First-principles data

Formula  Symmetry  Case  Theory  Remark  Result
m-zirconium(IV) oxide  -  niobium dopant on a zirconium site complexed with a fluorine interstitial, charge +1, spin 1/2, about C1 symmetry  HSE06  a lower, rearranged state exists  spin population summed over all F atoms 0.09 electrons; spin population summed over all Nb atoms 0.00 electrons; spin population summed over all O atoms 0.94 electrons; spin population summed over all Zr atoms -0.03 electrons
monoclinic HfO2  P21/c  F on O's site next to In on Hf's site, charge +1, spin 1/2, on the O site with 3 Hf at a mean 2.08 Å, about C1 symmetry  PBEsol on HSE06 geometries  -  spin population summed over all F atoms 0.00 electrons; spin population summed over all Hf atoms -0.04 electrons; spin population summed over all In atoms 0.00 electrons; spin population summed over all O atoms 1.04 electrons